Calculations on Pb2 S3 Sn1 in Immm (initial space group: Immm) with SOGGA yield a bulk modulus B0 of 62 GPa. Calculations on In1 La1 Mg1 Se2 Te1 in Pm with DFT (r2SCAN) yield a hole effective mass (harmonic mean over directions) of 0.491 m₀. Calculations on Ti2Se3Te in P-6m2 (-2.4% uniaxial strain along [0001]) with DFT (LDA) yield an electronic density of states near the Fermi level (within about 0.4 eV) of 0.677 states/eV per atom. Calculations on Ba2Zr2N5 in P4/mmm (on the lattice of Ba2Zr2O5) with DFT (LDA) yield an electronic density of states near the Fermi level (within about 0.2 eV) of 0.827 states/eV per atom. Calculations on Ba2 La1 O6 Ta1 in C2/m ([100] axis strained by +1%, remaining dimensions unchanged) with DFT (r2SCAN) yield a theoretical band-gap energy of 4.11 eV. With rVV10, we obtain for I1 P1 Pb1 Sr1 in Pmm2 a lowest optical phonon frequency at Γ (imaginary shown as negative) of -30.12 cm⁻¹. With DFT (r2SCAN), we obtain for Pb1 Sn1 Te2 in P4/mmm a VRH shear modulus G of 28.12 GPa, an E_VRH of 69.34 GPa, an elastic stiffness constant C11 of 79.14 GPa, an elastic stiffness constant C12 of 45.87 GPa and an elastic stiffness constant C13 of 4.77 GPa. Calculations on MgPbSe2 in C2/m with LDA (VWN) yield a theoretical band-gap energy of 0.62 eV. With DFT (r2SCAN), we obtain for Rh1 Sn2 in I4/mcm a unit-cell edge length a of 6.436 angstrom, a lattice parameter c of 5.728 angstrom, a ρ_calc of 9.526 g/cc, a ⟨dNN⟩ of 2.804 angstrom, a shortest Sn nearest-neighbour distance of 2.804 angstrom and a longest Sn–neighbour distance in the first coordination sphere of 3.546 angstrom. As measured, it has a = 6.398, c = 5.643 Å (CuAl2 type (C16), high-temperature modification, X-ray diffraction). As measured, Rh1 Sn2 (CoGe2 type) has a density of 9.39 g/cm³ (low-temperature form). With PET-OMat-S (machine-learned potential), we obtain for RbYbSe2 in P63/mmc (on the lattice of KYbSe2) a VRH shear modulus G of 26.60 GPa, an E_VRH of 66.99 GPa, an elastic stiffness constant C11 of 78.77 GPa, an elastic stiffness constant C12 of 29.36 GPa, an elastic stiffness constant C13 of 30.29 GPa and an elastic stiffness constant C33 of 79.83 GPa. Calculations on Fe1 K1 S3 in R-3m with DFT-PBEsol yield a cell volume per atom of 20.8 Å^3/atom. With DFT-PBEsol, we obtain for Ba3 Ca1 Ir2 O8 in P-3m1 (remark: doubtful) a cell volume per atom of 16.1 Å^3/atom. Calculations on Bi3O4Br in P4/mmm with DFT (r2SCAN) yield a me* of 0.28 m₀. Calculations on Cs1 H6 Ru1 Tl1 in F-43m with DFT (r2SCAN) yield an electronic density of states near the Fermi level (within about 0.2 eV) of 0.916 states/eV per atom. With DFT-PBEsol, we obtain for Bi1 Lu1 O4 in P2₁/c (uniaxial [001] strain of +1%) a theoretical band-gap energy of 0.66 eV. Calculations on Cu1 Ni1 Pt1 Sc1 in Pmmm with WC yield a theoretical band-gap energy of 0.00 eV.